{"formula": "cubic Ag2O", "sg": "Pn-3m", "observed": "band gap = 1.35 eV (approximate)", "xc": "HSE06 hybrid DFT", "calculated electronic band gap [eV]": 1.22}
{"formula": "trigonal Cu2MgSnS4", "sg": "P-3m1", "case": "under 6 GPa pressure", "observed": "Cu2MgSnS4 (I-42m) at ambient pressure: band gap = 1.6 eV", "xc": "AM05", "calculated electronic band gap [eV]": 0.00}
{"formula": "Sb2S3", "case": "sheet, -0.5% biaxial strain in its plane", "xc": "PBEsol+D3", "calculated electronic band gap [eV]": 0.76}
{"formula": "Ga2AsSb", "sg": "R3m", "observed": "GaAs0.5Sb0.5 (alloy, F-43m): band gap = 0.81 eV", "xc": "BLYP", "calculated electronic band gap [eV]": 0.00}